DFT results

transition-state theory on optB88-vdW//r²SCAN+rVV10 run on a-Si₃N₄ surface bearing 4.3 NH₂ groups and 4.3 NH groups per nm², reaction N-H* + MoCl5 → N-MoCl4* + HCl at a full inhibitor layer of dichlorodimethylsilane (bound by SiMe2Cl2 + H* → SiC2H6Cl* + HCl; 2.6 per nm²), less one molecule per cell,, 1.16 nm² supercell, gas pressure 10 Pa (remark: not checked against measurements; its edge-sharing tetrahedra may be unusually reactive; one patch of a glass that a learned potential made; the slab has a lower form; with estimated vibrations) finished: activation energy for reaction out of the adsorbed state from the Arrhenius equation at 400 °C = 1.15 eV, log10 of the forward rate constant from the adsorbed state (s⁻¹) at 400 °C = 4.6, log10(k_rev/s⁻¹) at 400 °C = 5.1, lg of the reactive collision probability at the surface at 400 °C = -4.8
LAK on r²SCAN geometries run on In-Ga-Zn oxide (amorphous, 1:3:2 metal atomic ratio), In atom (bonded to 5 O; to 6 O without the defect; 2.40 Å from the defect) at an O vacancy (charge +2; the missing O was bonded to 1 In, 1 Ga and 1 Zn; nearest metals In at 2.4 Å, Zn at 2.4 Å, Ga at 3.2 Å, Ga at 3.3 Å and In at 3.4 Å) (remark: such values missed their lab check, which had only other elements; a learned potential made the glass; includes a lasting rearrangement of the glass) finished: C_Q (e²qQ/h) of ¹¹⁵In = -148 MHz